DFT results

- amorphous InGaZnO_x (In/Ga/Zn molar ratio 1/1/4), O atom (bonded to 4 Zn; 3.11 Å from the defect) at an O vacancy holding two H (charge 0; as two H on metals; the missing O was bonded to 1 Ga and 2 Zn; nearest metals Zn at 1.8 Å, Zn at 1.9 Å, Ga at 2.4 Å, Zn at 3.3 Å and Ga at 3.3 Å): r²SCAN (remark: not checked against measurements; a learned potential made the glass; with the core hole its sign may differ) O 1s binding energy shift in the initial-state approximation, relative to the O mean in the pristine film 0.10 eV, O 1s BE shift (initial state only, same atom, defective minus pristine) 0.09 eV
- two-atom system of uncharged Zn and Os in free space, lowest state found, E_int/V_nn, with V_nn the nuclear repulsion energy: scalar-relativistic r2SCAN (remark: not checked against measurements; lacks spin-orbit coupling, which matters here) screening function Φ(R = 1 Å) 0.00499, screening function Φ(R = 1.1 Å) 0.00342, screening function Φ(R = 1.2 Å) 0.00235, screening function Φ(R = 1.3 Å) 0.00163, screening function Φ(R = 1.4 Å) 0.00113, screening function Φ(R = 1.5 Å) 0.000765
- InGaZnO4 [P2/m, No. 10], pair made of the Ga vacancy and a H interstitial defect (V_Ga–H_i), ordered-cation model, N↑ − N↓ equivalent to 1 μB at q = +1 and 0 μB at q = 0: HSE06 (remark: one charge is never the lowest (negative U); the carrier changes its orbital on the way; such barriers missed their lab check, and real ones can be far lower) classical electron-capture energy barrier from the crossing of the configuration-coordinate curves, initial charge +1 0.00 eV, Marcus barrier for electron capture in charge state +1 0.01 eV, Marcus barrier for valence-band hole capture by the 0 charge state 0.00 eV
- gas-phase dissociative ionization e⁻ + ZnH(OEt) → ZnH + OEt⁺ (rearranged) + 2 e⁻: CCSD(T)//ωB97X-D3(BJ) (remark: not checked against measurements) 0 K thermochemical limit for the reaction 10.25 eV